Task: estimate the r2SCAN+rVV10 on rescaled r2SCAN geometries result for S at an interstitial site in tetragonal titanium aluminum nitride (TiAlN2) (I4_1/amd) (S on the N site with the host atom pushed off it, p(H2S) = p(H2) = 1 bar, assuming no compound formation) (remark: not checked against measurements; the small cell strains the interstitial, raising its energy).
Answer: log₁₀ c_eq (dissolved S atoms per host atom, T = 100 °C) -87.9, log₁₀ c_eq (dissolved S atoms per host atom, T = 400 °C) -50.0 and log₁₀ c_eq (dissolved S atoms per host atom, T = 800 °C) -32.2

Q: What does RPBE on rescaled r2SCAN geometries give for S at an interstitial site in orthorhombic titanium disilicide (Fddd) (S on the Si site with the host atom pushed off it, p(H2S) = p(H2) = 1 bar, assuming no compound formation) (remark: not checked against measurements; the lowest interstitial has a host atom off its site, which may take a high barrier to reach)?
A: The log₁₀ c_eq (dissolved S atoms per host atom, T = 800 °C) is -14.9.